First-principles data

Task: estimate the rev-vdW-DF2 result for adsorbed N<sub>2</sub> on Rh(111) with preadsorbed PF<sub>3</sub> at 3.0 per nm² (A = 1.01 nm²).
Answer: minimum adsorbate–surface N–Rh distance 1.93 Å and intra-adsorbate N–N bond length 1.12 Å